Simulation summary

Q: What does PW91 give for 6R-calcium disilicide (No. 166)?
A: The DOS within ~0.2 eV of EF is 0.170 states/eV per atom.

Task: estimate the DFT-PBEsol result for the (111) facet of L12 TiNi3 (8.2 Å thick layer).
Answer: DOS within ~0.2 eV of EF 0.926 states/eV per atom

Task: estimate the DFT-PBE result for ordered W0.5Mo0.5Si2 (No. 123).
Answer: DOS within ~0.2 eV of EF 0.085 states/eV per atom

Q: What does RPBE give for Ir2NiSi6 (No. 71)?
A: The DOS within ~0.2 eV of EF is 0.249 states/eV per atom.

Task: estimate the DFT-PBE result for the (110) surface of Hf6Al2CN (C2/m) (12.7 Å film).
Answer: DOS within ~0.2 eV of EF 0.761 states/eV per atom

Q: What does r2SCAN+SOC give for the (11-20) facet of ThAg2 (No. 191) (12.0 Å thick layer)?
A: The DOS within ~0.2 eV of EF is 0.892 states/eV per atom.

Q: What does DFT-PBEsol give for the (010) surface of Ta2WMo2 (Fmmm) (6.8 Å film)?
A: The DOS within ~0.2 eV of EF is 0.967 states/eV per atom.

Task: estimate the WC result for Zr2CN (No. 123).
Answer: DOS within ~0.2 eV of EF 0.255 states/eV per atom and average Fermi velocity 7.886 10⁵ m/s

Task: estimate the PBE+D3(BJ) result for a free-standing 2D crystal of NbSSe (No. 160) (3-layer).
Answer: DOS within ~0.2 eV of EF 0.889 states/eV per atom

Q: What does DFT-PBE give for HfTiN (No. 65)?
A: The DOS within ~0.2 eV of EF is 0.448 states/eV per atom.

Q: What does DFT-PBE give for the (010) facet of W3Ag (No. 65) (4.4 Å thick layer)?
A: The DOS within ~0.2 eV of EF is 1.040 states/eV per atom.

Q: What does DFT-PBEsol give for the (100) facet of Sr2Pt2Cd (No. 71) (4.5 Å thick layer) (remark: doubtful)?
A: The DOS within ~0.2 eV of EF is 0.295 states/eV per atom.